Simulation summary

formula	symmetry	case	functional	remark	result
hydroxylated (101) face of α-cristobalite SiO2 with 4.9 OH nm⁻² present as single silanols	-	band of the O-H stretch of weakly hydrogen-bonded OH bonded to Si (the lower in wavenumber of 2 such; one mode per cell) at the reacting site after the step O-SiMe3* + ZnEt2 → O-ZnEt* + SiMe3Et (earlier: SiMe3(NMe2) binds at O-H and loses NMe2 as HNMe2), 1.6 nm² cell	rev-vdW-DF2	such values missed their lab check in r2SCAN+rVV10; the product may have lower forms	ω_harm 3534 cm^-1
cleavage of the Sn–O bond by HF in water for the Sn(OH)2F-OSn(OH)3 cluster model of SnO2	-	3 further explicit waters, etchant at 1 mol/L, an alternative to the lowest path found, a path on which the metal first binds the new group	ωB97M-V/C-PCM//B3LYP-D4	this method missed its lab check; the metal has fewer neighbors than in many solids, so may react far more easily than its film; the metal may hold too few waters; ωB97M-V's barriers on metals are below measured ones; forms with a further bridge, which can be much lower, were left out	overall free-energy barrier ΔG‡ (25 °C, largest climb from the reactants or any earlier minimum) 81.4 kJ mol⁻¹
dipalladium silicide	P-62m, no. 189	helium trapped by the palladium vacancy, the lowest of the inequivalent Pd sites, He next to 5 Si and 12 Pd, including the vacancy's formation, He taken from He gas, removed Pd referred to the pure element	DFT-r2SCAN	not checked against measurements	solution energy without ZPE correction 2.43 eV; dissolution energy including zero-point vibrational energy 2.51 eV
the gas-phase dissociative ionization e⁻ + MgCp(OtBu) → Mg(OtBu) + Cp⁺ + 2 e⁻	-	-	r²SCAN-D4//ωB97X-D3(BJ)	not checked against measurements	thermodynamic threshold (T = 0 K) 11.56 eV
amorphous In-Ga oxide (In:Ga = 1:2)	-	O atom (bonded to 2 In and 2 Ga; 3.62 Å from the defect) at interstitial H (charge -1; as a hydroxyl; nearest metals Ga at 2.4 Å, Ga at 2.4 Å, Ga at 2.5 Å, Ga at 2.7 Å and In at 2.9 Å)	LAK on r²SCAN geometries	such values missed their lab check; a learned potential made the glass; metals trap two of the electrons, and in HSE06 such forms are almost never as stable as charge +1; includes a lasting rearrangement of the glass	C_Q (e²qQ/h) of ¹⁷O -2.96 MHz
ferroelectric orthorhombic hafnium dioxide	-	W_Hf center, charge -1, spin 3/2, about C1 symmetry, nucleus: Hf with 7 O at 2.05 to 2.27 Å, 3.4 Å from the atom with the most spin	r²SCAN on HSE06 geometries	hardly checked against measurements for such a metal; the electron may be partly the host's own; the isotropic part lacks core polarization	isotropic hyperfine coupling constant of ¹⁷⁷Hf 6.85 MHz; axial part (A∥ − A_iso)/2 of the ¹⁷⁷Hf hyperfine tensor 0.17 MHz
wurtzite gallium(III) nitride	-	Ru_Ga center, charge +2, spin 1/2, about Cs symmetry, nucleus: Ru with 4 N at 1.88 to 1.93 Å, part of the defect and with the most spin	PBEsol on HSE06 geometries	transition-metal guests' couplings missed their lab check; the orbital term is left out, and may be large	isotropic hyperfine coupling constant a_iso for ruthenium-101 33.4 MHz; dipolar hyperfine coupling T of ruthenium-101 (A∥ = a_iso + 2T) -24.1 MHz
Ru(Me-amd) adsorbed on Al/Ru-terminated RuAl(110)	-	Me-amd: N,N'-dimethylacetamidinate	RPBE//rev-vdW-DF2	the same calculation in rev-vdW-DF2 missed its lab check	formation energy ΔEf with respect to solid ruthenium and gaseous CH4, NH3 and H2 5.68 eV
single Cr adatom on uncoated TaC(100)	-	-	transition-state theory on RPBE with r²SCAN+rVV10's prefactor	the same calculation in r2SCAN+rVV10 missed its lab check on barriers	surface-diffusion hop rate per path, lowest-barrier direction, 25 °C 2.3e+06 s⁻¹; surface-diffusion hop rate per path, lowest-barrier direction, 100 °C 3.2e+07 s⁻¹; surface-diffusion hop rate per path, lowest-barrier direction, 250 °C 6.7e+08 s⁻¹; surface-diffusion hop rate per path, lowest-barrier direction, 400 °C 3.6e+09 s⁻¹
amorphous In-Ga oxide (In:Ga = 1:1)	-	O atom (bonded to 1 In and 2 Ga; 3.33 Å from the defect) at interstitial H (charge +1; as a hydroxyl; nearest metals In at 2.7 Å, In at 2.7 Å, In at 2.8 Å, Ga at 3.0 Å and Ga at 3.4 Å)	HSE06 on r²SCAN geometries	such values missed their lab check; a learned potential made the glass	C_Q (e²qQ/h) of ¹⁷O 5.52 MHz
β-gallia	C2/m, no. 12	Se_O center, charge +3, spin 1/2, on the O site with 3 Ga at a mean 1.91 Å, about C1 symmetry	PBEsol on HSE06 geometries	this charge is never the stable one	summed spin population Σρ(Ga) 0.04 electrons; summed spin population Σρ(O) 0.46 electrons; summed spin population Σρ(Se) 0.50 electrons
reaction Al(MeCp)(CH3)* → Al(MeCp)* + CH3* on Al-terminated D023-ZrAl3(110)	-	-	RPBE//rev-vdW-DF2	-	intrinsic activation energy of the surface step, from the adsorbed reactant 0.14 eV
phosphorus substituted on an Mo site at the coincidence interface of tetragonal MoSi2(110) with Si-terminated 3C-polytype SiC(111)	-	most stable site, one solute atom per 0.71 nm², matched at 4:9 surface cells, rotated by 0.1°, SiC strained by -2% and -2.3%	DFT-r2SCAN	an idealized interface, with no sites tried inside the SiC	distance between the phosphorus solute and its closest silicon neighbor 2.18 Å; Bader charge of the phosphorus solute -1.67 e; local magnetic moment of the P solute from Hirshfeld analysis 0.00 Bohr magnetons; Voronoi atomic volume of segregated P 15.2 Å³
initially bare Mo(100), after adsorbing 5.1 Br per nm²	-	0.79 nm² cell	RPBE//r²SCAN+rVV10	r2SCAN+rVV10 missed its lab check on level shifts; r2SCAN+rVV10's magnetism here may be an artefact	work function 4.37 eV; change in work function from the unmodified surface 0.46 eV
zinc blende indium(III) arsenide	-	Au_In center, neutral, 2 unpaired electrons	DFT-r2SCAN	the host's gap nearly or wholly closes in this functional; sensitive to a small gap between the defect's levels	Au–As stretching force constant for the nearest As atom 4.5 eV/Å²; bond-stretching force constant between gold and each of its 2nd to 4th closest arsenic atoms 3.4 eV/Å²
O interstitial in amorphous InGaZnO4	-	at a site where it rests at charge 0 as a peroxide ion, with O bonded to Ga at 1.86 Å, and O bonded to Zn at 2.01 Å, In at 2.15 Å	HISS	a learned potential made the glass; not checked against measurements, and a related check on crystals missed; a single hole may be bound too weakly; one site in one model; includes a lasting rearrangement of the glass; a lower form of another sort isn't counted	U_eff -1.35 eV
sapphire (aluminium oxide)	-	Ag_i center, charge +1, atom: O with 4 Al at 1.89 to 2.12 Å and 1 Ag at 2.18 Å, 2.2 Å from the defect	DFT-r2SCAN	metastable, as the same atoms form a lower defect	QTAIM atomic charge of O in the ground state -1.60 e; shift in the QTAIM atomic charge of O from its value in the defect-free crystal 0.07 e
molybdenum monophosphide	P-6m2, no. 187	Pt diffusion via vacancies, on Mo's site, paired with a vacancy of Mo	RPBE on r²SCAN geometries	the same calculation in r2SCAN missed its lab check; a structure wasn't relaxed in its final electronic state; a saddle isn't fully relaxed; an upper bound	Ea for diffusion at constant cv 3.35 eV
oxidation of the Ge–Si bond in SiGe (modeled by the cluster GeH2(OH)-SiH3) by H2O2 combined with HF in aqueous solution	-	3 further explicit waters, etchant at 1 mol/L, its parts already together, multistep oxidation	ωB97M-V/SMD//B3LYP-D4	this method missed its lab check; ωB97M-V's barriers for Ge and SiGe are far above those from measured etch rates	contribution of the gas-phase electronic energy to Δ‡G at T = 25 °C 9.7 kJ mol⁻¹; continuum solvation contribution to ΔG‡ at 25 °C 19.4 kJ mol⁻¹; vibrational zero-point term in the activation Gibbs energy at T = 25 °C 3.4 kJ mol⁻¹; thermal enthalpy contribution to the Gibbs free energy of activation at 25 °C 3.5 kJ mol⁻¹; entropy term (-TΔS) of the free energy barrier at 25 °C 42.7 kJ mol⁻¹
ZrO2 on SiO2/Si(001)	-	O atom (bonded to 2 Si at 1.64 Å with an angle of 149°; 1.6 Å from the defect's centre; at the Si/SiO2 interface at the channel's lower face) at a Si dangling bond (backed by two Si and one O) (charge 0; spin moment 1 μB; 0.5 Å into the Si from the Si/SiO2 interface at the channel's lower face) in a stack	r²SCAN ΔSCF on HSE06 geometries	atoms' shifts narrowly missed their lab check; one small model of the interface; the mean of any spin-split line	O 1s core-level shift relative to the mean binding energy inside the defect-free amorphous SiO2 on the channel's upper face -1.24 eV
post-reaction complex of the ligand exchange TaCl5 + Ga(CH3)3 → Ta(CH3)Cl4 + Ga(CH3)2Cl in the gas phase	-	singlet	ωB97X-D3(BJ)	-	ΔS(298 K, 1 bar) relative to separated reactants -170.8 J/(mol K); r_Cl–Ga (extra reactant–reactant bond) 2.37 Å; MBO(Cl–Ga) for the additional bond between reactants 1 and 2 0.49; Hirshfeld fragment charge (first reactant) -0.02 e
amorphous In-Ga-O with In:Ga = 1:5	-	O atom (bonded to 2 Ga at 1.79 to 1.82 Å), defect-free, quenched sample 5	LAK on r²SCAN geometries	such values missed their lab check; a learned potential made the glass; the sign means little, as η is near 1	C_Q (e²qQ/h) of ¹⁷O 4.48 MHz
gaseous Ga(CH3N(CH3)NH)F2	-	-	ωB97X-D3(BJ)	-	electric dipole moment 4.12 D
tetragonal P4mm PbZr0.5Ti0.5O3(001) ferroelectric capacitor with Ag(001) electrodes under short-circuit boundary conditions	-	16 cation planes thick, ending in (Zr,Ti)O2 below and PbO above, ordered alloy, fcc Ag strained to fit the film, single domain	PBEsol on r²SCAN+rVV10 geometries	not checked against measurements; sensitive to the k-mesh; an interface reacted; a band edge may be pinned at the Fermi level	ΦBn(P↑) − ΦBn(P↓), averaged over both interfaces 0.63 eV